First-principles data

harmonic transition-state theory on rev-vdW-DF2 gives *CH3CHC(O)CHC + *O → *CH2CHC(O)CHC + *OH on Ru(0001) (remark: this method missed its lab check on barriers) a lg(kf/s⁻¹) at 200 °C, site-normalised, unit coverages of -1.1, a lg(kf/s⁻¹) at 300 °C, site-normalised, unit coverages of 1.4, a lg(kf/s⁻¹) at 400 °C, site-normalised, unit coverages of 3.2 and a log10 of the reverse rate constant in s⁻¹ at 300 °C, per site at unit coverages of 3.5.